Task: estimate the r²SCAN result for N in an interstitial position (N_i) in quartz (silicon(IV) oxide) (P3221, no. 154) (charge -1, atom: Si with 3 O at 1.62 to 1.63 Å and 1 N at 1.70 Å, 1.7 Å from the defect).
Answer: ground-state partial charge on silicon from Bader analysis 3.19 e and defect-induced change in the Bader charge on silicon -0.04 e

Q: What does LAK ΔSCF on r²SCAN geometries give for an O atom (neighbours In at 2.09 Å (which has 5 O), In at 2.14 Å (4 O), In at 2.21 Å (5 O), In at 2.21 Å (6 O)) in amorphous InGaZnO4 of low density (5.53 g/cm³) (defect-free, quenched sample 7) (remark: not checked against measurements; a learned potential made the glass)?
A: The ΔBE(O 1s) relative to the O mean in the defect-free film is 0.02 eV.